Computed values

[VO(OH)(H₂O)₄]+ in aqueous media, octahedral, S = 1/2 by B3LYP-D4/C-PCM with 12 explicit outer waters => average V–O distance to the oxo ligands 1.594 Å, average vanadium–hydroxide bond distance 1.953 Å, mean V–O(aqua) distance 2.126 Å, ⟨n_HB⟩ donated to outer-shell waters 8.3, average number of H-bonds accepted from outer-shell waters 3.7
dication [VO(H₂O)₅]²⁺ in water, octahedral, S = 1/2 by B3LYP-D4/C-PCM with 12 explicit outer waters (remark: a structure keeps a stray imaginary mode) => average V–O distance to the oxo ligands 1.585 Å, mean V–O(aqua) distance 2.094 Å, ⟨n_HB⟩ donated to outer-shell waters 9.7, average number of H-bonds accepted from outer-shell waters 1